Relaxed structures from a DFT study of B on Si's site next to Sc on Si's site in SiC (P63mc)

They can include metastable forms and reference structures, such as a clean host or a free molecule. Learned potentials proposed many of the starting structures, and made any amorphous part.

A periodic cell (BC200ScSi198), relaxed in HSE06:
400
Lattice="15.3638 0 0 -7.6819 13.3055 0 0 0 20.1123" pbc="T T T"
Si 9.216 -0.001 -0.001
Si 12.288 0 -0.002
Si -1.537 2.66 0
Si 1.538 2.658 0.003
Si 4.607 2.658 0.003
Si 7.68 2.66 -0.001
Si 10.753 2.66 -0.002
Si 0.001 5.319 -0.001
Si 3.074 5.321 -0.001
Si 6.145 5.321 -0.001
Si 4.61 7.983 -0.002
Si -4.609 13.304 -0.002
Si -1.539 13.303 0
C 1.539 2.654 1.894
C 4.606 2.655 1.894
C 7.68 2.658 1.886
C 10.753 2.659 1.885
C 13.827 2.658 1.887
C 0.002 5.317 1.885
C 3.075 5.319 1.886
C 6.146 5.319 1.886
C 9.218 5.319 1.884
C 12.292 5.318 1.883
C -1.534 7.978 1.882
C 1.539 7.981 1.884
C 4.61 7.981 1.886
C 7.681 7.978 1.878
C 10.755 7.977 1.88
C -3.073 10.641 1.884
C -0.001 10.641 1.883
C 3.07 10.642 1.885
C 6.139 10.644 1.877
C 9.214 10.642 1.882
C -4.609 13.3 1.886
C -1.54 13.3 1.889
C 1.534 13.303 1.885
C 4.606 13.304 1.884
C 7.679 13.303 1.884
Si -0.001 1.77 2.517
Si 3.073 1.761 2.528
Si 6.145 1.769 2.517
Si 9.217 1.771 2.514
Si 12.29 1.772 2.514
Si -1.535 4.431 2.514
Si 1.54 4.43 2.515
Si 4.61 4.431 2.516
Si 7.682 4.431 2.514
Si 10.755 4.432 2.512
Si -3.07 7.091 2.508
Si 0.004 7.091 2.51
Si 3.075 7.093 2.514
Si 6.146 7.093 2.513
Si 9.217 7.093 2.508
Si -4.61 9.751 2.502
Si -1.536 9.752 2.509
Si 1.535 9.754 2.513
Si 4.607 9.756 2.513
Si 7.671 9.752 2.496
Si -6.147 12.421 2.509
Si -3.078 12.413 2.52
Si -0.001 12.414 2.513
Si 3.07 12.416 2.513
Si 6.142 12.416 2.51
C 3.074 1.749 4.434
C -0.001 1.768 4.41
C 6.145 1.766 4.408
C 9.217 1.771 4.406
C 12.29 1.772 4.407
C -1.533 4.43 4.406
C 1.544 4.427 4.405
C 4.613 4.429 4.408
C 7.683 4.43 4.407
C 10.756 4.432 4.405
C -3.067 7.089 4.399
C 0.009 7.087 4.401
C 3.078 7.092 4.407
C 6.149 7.094 4.409
C 9.219 7.093 4.402
C -4.616 9.749 4.39
C -1.536 9.747 4.402
C 7.662 9.749 4.379
C 1.534 9.753 4.407
C 4.605 9.757 4.408
C -6.15 12.419 4.402
C -3.079 12.406 4.421
C -0.002 12.411 4.404
C 3.069 12.416 4.405
C 6.139 12.415 4.401
Si 1.537 2.654 5.032
Si 4.611 2.654 5.034
Si 7.681 2.655 5.03
Si 10.753 2.658 5.028
Si 13.828 2.656 5.031
Si -3.069 5.317 5.025
Si 0.008 5.314 5.026
Si 3.078 5.317 5.029
Si 6.149 5.319 5.03
Si 9.219 5.318 5.024
Si -4.604 7.975 5.011
Si -1.526 7.971 5.018
Si 1.541 7.978 5.026
Si 4.612 7.983 5.027
Si 7.686 7.985 5.021
Si -3.076 10.624 5.015
Si -0.004 10.639 5.027
Si 3.068 10.643 5.028
Si 6.14 10.646 5.027
Si 9.193 10.637 4.967
Si -1.536 13.297 5.028
Si 1.533 13.302 5.027
Si 4.604 13.304 5.026
Si 7.673 13.298 5.03
Si -4.615 13.275 5.07
C 9.159 10.623 6.817
C 12.282 0 6.911
C -1.535 2.657 6.917
C 1.542 2.656 6.908
C 4.608 2.656 6.911
C 7.679 2.656 6.917
C 10.752 2.66 6.914
C -3.067 5.318 6.913
C 0.013 5.312 6.91
C 3.082 5.32 6.915
C 6.156 5.327 6.919
C 9.221 5.321 6.911
C -4.597 7.975 6.899
C -1.514 7.961 6.901
C 1.547 7.979 6.912
C 4.619 7.987 6.916
C 7.696 7.994 6.924
C -3.081 10.601 6.906
C -0.013 10.638 6.917
C 3.065 10.645 6.915
C 6.141 10.65 6.92
C -1.538 13.29 6.906
C 1.531 13.302 6.912
C 7.666 13.291 6.912
C -4.623 13.239 7.026
Si 7.677 0.879 7.547
Si 10.747 0.886 7.543
Si 13.817 0.882 7.548
Si 3.076 3.542 7.548
Si 9.216 3.546 7.543
Si 12.292 3.544 7.543
Si 6.147 3.55 7.55
Si -1.52 6.192 7.54
Si 1.546 6.204 7.543
Si 4.617 6.212 7.543
Si 7.695 6.222 7.536
Si 10.759 6.205 7.534
Si -3.042 8.827 7.532
Si 0.011 8.862 7.54
Si 3.079 8.872 7.541
Si 6.153 8.882 7.537
Si 9.246 8.901 7.492
Si -4.679 11.369 7.49
Si -1.562 11.521 7.537
Si 1.524 11.53 7.542
Si 4.601 11.535 7.544
Si 1.49 0.895 7.563
Si 4.636 0.89 7.568
Si 0.006 3.541 7.55
Si 7.684 11.523 7.569
C 7.693 0.881 9.438
C 10.741 0.893 9.434
C 13.79 0.884 9.437
C 1.393 0.961 9.399
C 4.715 0.957 9.402
C -0.002 3.562 9.439
C 3.077 3.555 9.436
C 6.168 3.597 9.439
C 9.215 3.563 9.434
C 12.286 3.553 9.434
C -1.512 6.184 9.431
C 1.55 6.213 9.435
C 4.625 6.228 9.435
C 10.756 6.227 9.427
C 7.737 6.299 9.431
C -2.972 8.768 9.423
C 0.027 8.866 9.433
C 3.093 8.878 9.433
C 6.175 8.909 9.431
C 9.526 9.215 9.361
C -4.939 10.732 9.367
C -1.632 11.519 9.431
C 1.509 11.532 9.435
C 4.6 11.541 9.436
C 7.742 11.509 9.488
Sc -4.667 13.027 9.885
Si 6.137 0.016 10.059
Si 9.214 0.003 10.059
Si 12.27 0.009 10.06
Si 15.333 0.012 10.067
Si -1.536 2.664 10.055
Si 1.531 2.662 10.058
Si 4.621 2.669 10.055
Si 7.68 2.667 10.055
Si 10.75 2.667 10.056
Si -3.062 5.326 10.054
Si 0.016 5.314 10.059
Si 3.086 5.324 10.056
Si 9.234 5.338 10.058
Si 6.169 5.366 10.059
Si -1.469 7.935 10.062
Si -4.536 7.995 10.056
Si 1.561 7.984 10.057
Si 4.626 7.996 10.059
Si 7.686 8.069 10.082
Si -3.104 10.479 10.079
Si -0.033 10.639 10.057
Si 3.063 10.65 10.057
Si 6.154 10.682 10.068
B 9.044 10.761 10.201
C 9.213 0.002 11.945
C 12.279 0.008 11.946
C -1.539 2.668 11.943
C 1.539 2.665 11.945
C 4.613 2.668 11.942
C 7.681 2.666 11.942
C 10.751 2.668 11.941
C -3.07 5.329 11.939
C 0.01 5.324 11.946
C 3.082 5.328 11.941
C 6.159 5.342 11.94
C 9.223 5.333 11.94
C -4.601 7.993 11.932
C -1.519 7.976 11.946
C 1.546 7.986 11.943
C 4.62 7.996 11.94
C 7.708 8.022 11.934
C -3.087 10.631 11.942
C -0.013 10.646 11.94
C 3.064 10.651 11.942
C 6.13 10.66 11.949
C 9.178 10.671 11.855
C -1.54 13.303 11.945
C 15.348 0.014 11.953
C -4.617 13.294 12.03
Si -4.651 9.779 12.541
Si 0.001 1.783 12.573
Si 3.074 1.757 12.562
Si 6.141 1.775 12.569
Si 9.215 1.778 12.571
Si 12.289 1.781 12.571
Si -1.531 4.439 12.57
Si 1.546 4.433 12.572
Si 4.617 4.438 12.567
Si 7.687 4.44 12.569
Si 10.758 4.44 12.57
Si -3.064 7.101 12.57
Si 0.013 7.093 12.578
Si 3.082 7.1 12.571
Si 6.154 7.112 12.565
Si 9.233 7.105 12.565
Si -1.541 9.752 12.574
Si 1.531 9.761 12.569
Si 4.603 9.77 12.573
Si 7.681 9.8 12.567
Si -6.155 12.428 12.573
Si -3.088 12.424 12.575
Si -0.008 12.422 12.572
Si 3.065 12.425 12.575
Si 6.136 12.435 12.577
C -4.627 9.767 14.444
C 0 1.78 14.467
C 3.074 1.785 14.467
C 6.145 1.775 14.463
C 9.217 1.777 14.463
C 12.29 1.78 14.464
C -1.535 4.44 14.462
C 1.541 4.439 14.465
C 4.615 4.442 14.46
C 7.684 4.439 14.46
C 10.756 4.44 14.46
C -3.073 7.102 14.46
C 0.005 7.097 14.467
C 3.078 7.1 14.462
C 6.153 7.106 14.455
C 9.219 7.102 14.454
C -1.541 9.756 14.463
C 1.532 9.76 14.461
C 4.605 9.763 14.463
C 7.678 9.767 14.459
C -6.162 12.414 14.472
C -3.065 12.411 14.471
C -0.001 12.419 14.464
C 3.069 12.422 14.466
C 6.138 12.425 14.468
Si 3.07 0.002 15.069
Si 6.144 -0.001 15.085
Si 9.215 0.002 15.085
Si 12.286 0.006 15.086
Si 15.359 0.004 15.087
Si -1.535 2.665 15.084
Si 1.541 2.664 15.085
Si 4.608 2.664 15.083
Si 7.68 2.662 15.083
Si 10.754 2.665 15.083
Si -3.071 5.326 15.082
Si 0.004 5.322 15.085
Si 3.077 5.324 15.083
Si 6.149 5.327 15.08
Si 9.219 5.326 15.08
Si -4.611 7.994 15.075
Si -1.535 7.984 15.084
Si 1.539 7.986 15.084
Si 4.611 7.989 15.081
Si 7.685 7.994 15.079
Si -3.08 10.645 15.079
Si -0.004 10.646 15.083
Si 3.068 10.648 15.084
Si 6.141 10.652 15.083
Si 9.21 10.652 15.088
C -0.003 0.004 16.974
C 3.071 0.001 16.965
C 6.145 0.001 16.972
C 9.216 0.002 16.971
C 12.288 0.003 16.971
C -1.537 2.664 16.971
C 1.536 2.663 16.973
C 4.61 2.664 16.972
C 7.681 2.663 16.97
C 10.753 2.664 16.97
C -3.073 5.324 16.968
C 0.001 5.322 16.972
C 3.075 5.323 16.97
C 6.147 5.325 16.967
C 9.218 5.325 16.966
C -4.61 7.986 16.963
C -1.536 7.983 16.97
C 1.538 7.984 16.97
C 4.611 7.985 16.967
C 7.683 7.986 16.966
C -3.077 10.641 16.967
C -0.002 10.644 16.969
C 3.07 10.646 16.97
C 6.143 10.647 16.969
C 9.216 10.645 16.973
Si 1.537 0.888 17.597
Si 4.606 0.888 17.596
Si 7.679 0.888 17.6
Si 10.752 0.889 17.599
Si 13.825 0.889 17.6
Si 0.001 3.547 17.601
Si 3.073 3.548 17.6
Si 6.144 3.55 17.599
Si 9.217 3.55 17.597
Si 12.29 3.549 17.598
Si -1.535 6.209 17.597
Si 1.538 6.209 17.598
Si 4.61 6.21 17.597
Si 7.682 6.211 17.594
Si 10.755 6.211 17.593
Si -3.073 8.87 17.596
Si 0 8.87 17.597
Si 3.074 8.871 17.597
Si 6.146 8.873 17.595
Si 9.219 8.872 17.597
Si -4.611 11.534 17.595
Si -1.54 11.531 17.596
Si 1.534 11.533 17.598
Si 4.606 11.534 17.597
Si 7.68 11.534 17.598
C 1.536 0.885 19.492
C 4.608 0.886 19.491
C 7.679 0.886 19.492
C 10.752 0.887 19.491
C 13.825 0.887 19.491
C 0.001 3.545 19.494
C 3.073 3.547 19.493
C 6.144 3.548 19.493
C 9.217 3.548 19.489
C 12.29 3.547 19.49
C -1.536 6.207 19.489
C 1.537 6.208 19.491
C 4.61 6.209 19.49
C 7.682 6.207 19.486
C 10.755 6.208 19.486
C -3.073 8.868 19.489
C 0.001 8.869 19.489
C 3.074 8.87 19.49
C 6.145 8.87 19.487
C 9.218 8.869 19.488
C -4.61 11.531 19.489
C -1.538 11.53 19.489
C 1.534 11.531 19.49
C 4.606 11.532 19.488
C 7.679 11.531 19.489
Si 15.362 0 20.11
Si -3.073 5.32 20.109
Si 9.218 5.321 20.108
Si -1.536 7.981 20.108
Si 1.538 7.982 20.11
Si 7.681 7.981 20.105
Si 10.755 7.98 20.106
Si -3.074 10.643 20.109
Si -0.001 10.643 20.109
Si 3.071 10.644 20.11
Si 6.142 10.645 20.106
Si 9.217 10.644 20.107

A periodic cell (BC200ScSi198, charge -1, net moment 1 μB), relaxed in HSE06:
400
Lattice="15.3638 0 0 -7.6819 13.3055 0 0 0 20.1123" pbc="T T T"
Si 0 0.003 0.003
Si 3.073 0.002 0.001
Si 6.146 0.001 0
Si 9.219 0.001 0
Si 12.292 0.003 0.004
Si -1.535 2.662 0.003
Si 1.535 2.662 0.003
Si 4.608 2.662 0.002
Si 7.682 2.662 0
Si 10.758 2.661 0.004
Si -3.071 5.321 0.003
Si 0 5.321 0.003
Si 3.073 5.323 0.001
Si 6.146 5.323 0
Si 9.219 5.322 0.001
Si -4.609 7.983 0
Si -1.535 7.983 0.001
Si 1.536 7.983 0.002
Si 4.609 7.984 0
Si 7.682 7.984 0
Si -6.146 10.645 0
Si -3.072 10.645 0
Si 0.001 10.645 0
Si 3.073 10.645 0
Si 6.146 10.645 0.001
C 0.001 0.004 1.889
C 3.074 0.003 1.886
C 6.146 0.001 1.885
C 9.218 0 1.884
C 12.292 0.005 1.892
C -1.534 2.663 1.888
C 1.534 2.662 1.888
C 4.608 2.661 1.887
C 7.682 2.662 1.885
C 10.759 2.66 1.892
C -3.07 5.321 1.889
C 0 5.321 1.888
C 3.073 5.323 1.885
C 6.146 5.323 1.885
C 9.219 5.323 1.885
C -4.609 7.984 1.884
C -1.534 7.983 1.886
C 1.536 7.982 1.887
C 4.61 7.984 1.885
C 7.683 7.984 1.885
C -6.145 10.645 1.884
C -3.072 10.645 1.885
C 0 10.645 1.885
C 3.073 10.645 1.885
C 6.146 10.645 1.885
Si -0.002 1.779 2.528
Si 3.068 1.778 2.523
Si 6.145 1.775 2.516
Si 9.22 1.774 2.515
Si 12.302 1.78 2.533
Si -1.533 4.431 2.528
Si 1.536 4.435 2.521
Si 4.609 4.436 2.516
Si 7.683 4.436 2.515
Si 10.756 4.436 2.517
Si -3.071 7.097 2.514
Si 0 7.091 2.523
Si 3.073 7.096 2.516
Si 6.146 7.097 2.515
Si 9.219 7.097 2.515
Si -4.608 9.758 2.514
Si -1.536 9.757 2.516
Si 1.536 9.757 2.516
Si 4.61 9.758 2.516
Si 7.682 9.758 2.515
Si -6.144 12.42 2.514
Si -3.073 12.42 2.516
Si 0 12.419 2.515
Si 3.073 12.42 2.515
Si 6.147 12.42 2.517
C -0.002 1.779 4.419
C 3.065 1.78 4.414
C 6.144 1.775 4.405
C 9.219 1.774 4.403
C 12.309 1.785 4.432
C -1.534 4.431 4.419
C 1.538 4.436 4.404
C 4.61 4.436 4.405
C 7.683 4.436 4.406
C 10.755 4.437 4.405
C -3.072 7.1 4.4
C 0.001 7.087 4.414
C 3.074 7.097 4.405
C 6.146 7.097 4.406
C 9.219 7.097 4.406
C -4.608 9.758 4.403
C -1.536 9.756 4.407
C 1.536 9.756 4.405
C 4.61 9.758 4.406
C 7.683 9.758 4.406
C -6.142 12.418 4.4
C -3.074 12.42 4.407
C 0 12.418 4.406
C 3.072 12.419 4.403
C 6.147 12.419 4.405
Si 0.005 0.001 5.024
Si 3.07 0.006 5.03
Si 6.145 0.001 5.028
Si 9.219 0.001 5.028
Si 12.292 0.003 5.028
Si 4.605 2.661 5.029
Si 7.682 2.661 5.027
Si 10.758 2.661 5.028
Si -3.069 5.327 5.024
Si 3.071 5.321 5.028
Si 6.146 5.322 5.028
Si 9.221 5.322 5.03
Si -4.607 7.984 5.026
Si -1.533 7.978 5.03
Si 1.534 7.98 5.029
Si 4.609 7.984 5.028
Si 7.683 7.984 5.028
Si -6.144 10.646 5.026
Si -3.072 10.645 5.028
Si 0 10.644 5.028
Si 3.072 10.645 5.027
Si 6.146 10.647 5.03
Si -1.512 2.676 5.106
Si 1.523 2.673 5.06
Si 0.003 5.305 5.06
C 3.063 0.014 6.914
C 6.143 0.001 6.913
C 9.218 0 6.913
C 12.29 0.004 6.9
C 1.46 2.717 6.936
C 4.598 2.663 6.911
C 7.68 2.661 6.911
C 10.758 2.659 6.9
C 0.01 5.228 6.936
C -3.075 5.338 6.896
C 3.077 5.325 6.911
C 6.146 5.323 6.913
C 9.22 5.323 6.915
C -4.609 7.987 6.91
C -1.529 7.968 6.914
C 1.533 7.973 6.911
C 4.61 7.984 6.913
C 7.683 7.984 6.914
C -6.143 10.644 6.91
C -3.073 10.644 6.913
C -0.001 10.642 6.913
C 3.071 10.643 6.911
C 6.147 10.646 6.915
C -7.669 13.296 6.896
C -1.437 2.718 7.03
Si 1.514 0.927 7.53
Si 4.603 0.891 7.539
Si 7.681 0.888 7.541
Si 10.761 0.891 7.539
Si 13.849 0.866 7.537
Si 3.041 3.549 7.53
Si 6.139 3.547 7.54
Si 9.221 3.546 7.546
B 0.076 3.592 7.507
Si 12.283 3.577 7.537
Si -1.513 6.17 7.53
Si 1.521 6.182 7.53
Si 4.608 6.209 7.54
Si 7.683 6.209 7.542
Si 10.758 6.214 7.544
Si -3.068 8.864 7.54
Si 0 8.863 7.539
Si 3.069 8.865 7.54
Si 6.146 8.872 7.542
Si 9.221 8.872 7.541
Si -4.613 11.539 7.54
Si -1.537 11.531 7.541
Si 1.536 11.531 7.541
Si 4.609 11.535 7.546
Si 7.688 11.532 7.544
C 0.33 3.739 9.172
C 13.825 0.674 9.369
C 1.529 0.883 9.428
C 4.608 0.885 9.433
C 7.677 0.885 9.434
C 10.752 0.886 9.431
C 6.143 3.55 9.432
C 9.179 3.546 9.435
C 3.115 3.557 9.426
C 12.106 3.653 9.369
C -1.544 6.206 9.428
C 1.565 6.242 9.426
C 4.615 6.213 9.433
C 7.679 6.211 9.434
C 10.735 6.244 9.435
C -3.074 8.873 9.433
C -0.002 8.871 9.433
C 3.073 8.868 9.432
C 6.146 8.867 9.434
C 9.218 8.87 9.433
C -4.608 11.53 9.433
C -1.538 11.531 9.433
C 1.532 11.529 9.434
C 4.588 11.499 9.435
C 7.702 11.497 9.435
Sc -1.438 2.718 9.813
Si 1.596 2.655 10.032
Si 10.729 2.673 10.047
Si 0.025 5.378 10.032
Si 4.606 13.277 10.047
Si 9.219 0.001 10.052
Si 4.625 2.658 10.054
Si 7.669 2.66 10.055
Si 3.083 5.329 10.052
Si 6.147 5.323 10.053
Si 9.215 5.323 10.051
Si 12.257 5.339 10.051
Si -4.616 7.995 10.056
Si -1.541 7.982 10.05
Si 1.541 7.999 10.054
Si 4.61 7.985 10.053
Si 7.682 7.984 10.053
Si -6.139 10.633 10.056
Si -3.072 10.645 10.053
Si -0.003 10.644 10.053
Si 3.065 10.634 10.055
Si 6.144 10.641 10.051
Si -4.613 13.303 10.05
Si -1.538 13.304 10.053
Si 7.679 13.268 10.051
C 3.071 -0.001 11.939
C 6.144 -0.001 11.942
C 9.217 0 11.941
C 1.533 2.665 11.923
C 4.61 2.66 11.942
C 7.678 2.659 11.944
C 10.751 2.661 11.939
C -3.076 5.327 11.942
C 0.001 5.318 11.923
C 3.075 5.324 11.939
C 6.146 5.322 11.941
C 9.217 5.323 11.941
C -4.61 7.987 11.944
C -1.538 7.983 11.939
C 1.536 7.986 11.942
C 4.609 7.984 11.941
C 7.682 7.984 11.941
C -6.143 10.642 11.944
C -3.073 10.644 11.941
C -0.001 10.644 11.942
C 3.069 10.642 11.944
C 6.145 10.644 11.941
C -7.68 13.3 11.942
C 4.607 13.302 11.939
C -1.528 2.666 12.015
Si -0.015 1.779 12.566
Si 3.069 1.775 12.563
Si 6.146 1.773 12.572
Si 9.221 1.775 12.568
Si 12.308 1.784 12.555
Si -1.54 4.42 12.566
Si 1.535 4.435 12.559
Si 4.61 4.435 12.568
Si 7.683 4.434 12.568
Si 10.756 4.433 12.566
Si -3.075 7.094 12.569
Si -0.001 7.093 12.563
Si 3.073 7.097 12.568
Si 6.146 7.097 12.568
Si 9.219 7.096 12.568
Si -4.609 9.758 12.573
Si -1.537 9.756 12.568
Si 1.535 9.758 12.572
Si 4.609 9.759 12.568
Si 7.682 9.758 12.568
Si -6.149 12.418 12.569
Si -3.074 12.419 12.568
Si 0 12.419 12.568
Si 3.075 12.421 12.568
Si 6.144 12.422 12.566
C 0.012 1.768 14.469
C 3.072 1.775 14.458
C 6.145 1.774 14.464
C 9.216 1.774 14.463
C 12.283 1.77 14.464
C -1.536 4.449 14.468
C 1.535 4.434 14.456
C 4.609 4.435 14.461
C 7.682 4.435 14.462
C 10.755 4.435 14.463
C -3.074 7.099 14.463
C 0 7.096 14.458
C 3.073 7.096 14.461
C 6.145 7.096 14.462
C 9.218 7.096 14.463
C -4.609 9.758 14.465
C -1.537 9.757 14.462
C 1.535 9.757 14.464
C 4.609 9.758 14.462
C 7.682 9.758 14.463
C -6.144 12.416 14.463
C -3.073 12.419 14.462
C -0.001 12.418 14.462
C 3.071 12.417 14.463
C 6.145 12.419 14.463
Si 0.002 0.001 15.084
Si 3.072 0.001 15.081
Si 6.145 0 15.083
Si 9.219 0.001 15.082
Si 12.29 0.003 15.082
Si -1.536 2.661 15.067
Si 1.536 2.659 15.083
Si 4.608 2.661 15.081
Si 7.683 2.661 15.083
Si 10.756 2.659 15.082
Si -3.071 5.324 15.084
Si -0.002 5.323 15.083
Si 3.07 5.321 15.08
Si 6.146 5.322 15.082
Si 9.22 5.321 15.082
Si -4.609 7.983 15.083
Si -1.537 7.982 15.081
Si 1.536 7.983 15.081
Si 4.609 7.984 15.082
Si 7.682 7.984 15.082
Si -6.146 10.645 15.083
Si -3.073 10.645 15.083
Si -0.001 10.645 15.083
Si 3.073 10.646 15.083
Si 6.145 10.647 15.082
C 0 -0.001 16.972
C 3.073 0.001 16.969
C 6.145 0 16.97
C 9.219 0 16.97
C 12.291 -0.001 16.971
C -1.536 2.662 16.964
C 1.538 2.663 16.971
C 4.609 2.662 16.969
C 7.682 2.662 16.971
C 10.754 2.662 16.971
C -3.074 5.323 16.972
C 0.002 5.323 16.971
C 3.072 5.322 16.968
C 6.145 5.322 16.969
C 9.218 5.322 16.971
C -4.609 7.983 16.971
C -1.536 7.983 16.969
C 1.536 7.983 16.969
C 4.609 7.983 16.969
C 7.682 7.983 16.969
C -6.146 10.645 16.971
C -3.072 10.645 16.97
C 0 10.645 16.97
C 3.073 10.645 16.971
C 6.145 10.645 16.971
Si 1.536 0.888 17.599
Si 4.609 0.888 17.598
Si 7.682 0.888 17.598
Si 10.756 0.888 17.599
Si 13.827 0.889 17.597
Si -0.001 3.548 17.597
Si 3.072 3.549 17.6
Si 6.145 3.548 17.598
Si 9.22 3.548 17.6
Si 12.293 3.547 17.597
Si -1.536 6.208 17.599
Si 1.536 6.209 17.599
Si 4.609 6.209 17.597
Si 7.682 6.209 17.598
Si 10.755 6.209 17.6
Si -3.072 8.87 17.598
Si 0 8.87 17.598
Si 3.072 8.871 17.598
Si 6.145 8.871 17.598
Si 9.218 8.871 17.598
Si -4.609 11.533 17.598
Si -1.536 11.532 17.599
Si 1.537 11.532 17.598
Si 4.61 11.533 17.6
Si 7.681 11.533 17.6
C 1.537 0.888 19.491
C 4.61 0.888 19.49
C 7.682 0.888 19.49
C 10.755 0.888 19.492
C 13.828 0.889 19.491
C 0 3.548 19.49
C 3.073 3.549 19.492
C 6.145 3.548 19.491
C 9.22 3.548 19.493
C 12.292 3.548 19.491
C -1.536 6.209 19.491
C 1.537 6.209 19.492
C 4.609 6.21 19.49
C 7.682 6.209 19.49
C 10.756 6.209 19.492
C -3.072 8.871 19.491
C 0.001 8.871 19.49
C 3.073 8.87 19.491
C 6.146 8.871 19.49
C 9.218 8.871 19.49
C -4.609 11.533 19.491
C -1.536 11.532 19.49
C 1.537 11.532 19.49
C 4.609 11.533 19.493
C 7.682 11.533 19.492
